| Crystal | Space group | Theory | Result |
|---|---|---|---|
| ZnIn2Se4 | R3m, #160 | r²SCAN+rVV10 shifted to the HSE06 gap | ordinary index no at 589 nm (E ⊥ c) 3.13; refractive index nc at 589 nm 3.70 |
| Cs3LaNp2Se6 | C2/m, #12 | r²SCAN+rVV10 shifted to the HSE06 gap | refractive index n for 589 nm light polarised normal to (001) 2.30; refractive index for 589 nm light polarised parallel to the a-axis 2.81; index of refraction for b-polarized light (589 nm) 2.81 |